Computed values

crystal & symmetry & system & method & remark & result \\
\hline
Y4Ir7Pb6 & Im-3m & - & DFT (PBEsol) & - & calculated VBM–CBM gap 0.00 eV \\
Sb4S3Se2Te & P3m1 & - & rev-vdW-DF2 & - & heat of formation -0.28 eV atom⁻¹ \\
FePtCu & Imm2 & ferromagnetic alignment & DFT (PBEsol) & - & cell volume per atom 12.8 Å³ per atom \\
TiSi2O6 & C2 & - & DFT (PBEsol) & - & mean distance between the titanium site and the 4 closest atoms 1.804 Å \\
BaLuP2O8 & P-3m1 & (0001) in-plane biaxial strain of +2% & hybrid DFT (HSE06) & - & cell volume per atom 16.2 Å³ per atom \\
NbW3S3Se5 & P3m1 & external pressure of 1 GPa & r2SCAN+D3(BJ) & - & volume change -1.995 % \\
TiNbW2C3 & Cm & - & PET-OMat-S (machine-learned potential) & - & cell volume per atom 11.8 Å³ per atom \\
UNiC2 & P4/nmm & - & PBEsol+SOC & - & density of states within about 0.2 eV of the Fermi energy 1.448 states/eV per atom; maximum local spin moment 0.331 μB; maximum absolute site-resolved orbital moment m_orb 0.421 μB \\
Al6PAs5 & R3 & - & MACE-MPA-0 (machine-learned potential) & - & heat of formation -0.51 eV atom⁻¹ \\
Al2TiO5 & Pnnm & external pressure of 5 GPa & MACE-MPA-0 (machine-learned potential) & - & cell volume per atom 11.7 Å³ per atom \\
CoMn & P3m1 & +2.4% (10-10) biaxial strain, out-of-plane dimension fixed & PBEsol+DMFT & - & calculated VBM–CBM gap 0.00 eV \\
PbMg2Zn2SeTe4 & Cm & - & DFT-LDA & - & electron band mass 0.21 m_e \\
Fe2Rh5Pt & I4/mmm & (001) in-plane biaxial strain of +1.5% & OFR2 & - & density of states within about 0.2 eV of the Fermi energy 0.892 states/eV per atom; spin polarization P close to the Fermi level 11.28 %; maximum local spin moment 3.167 μB \\
Bi2SeO6 & Ccce & - & MACE-MPA-0 (machine-learned potential) & without LO-TO splitting & highest optical phonon frequency at Γ 773 cm⁻¹ \\
ZrV2N & P4/nmm & - & DFT (PBEsol) & without LO-TO splitting & highest optical phonon frequency at Γ 544 cm⁻¹ \\
SrAg6As2 & P4/mmm & external pressure of 6 GPa & TPSS & - & density of states within about 0.2 eV of the Fermi energy 0.343 states/eV per atom \\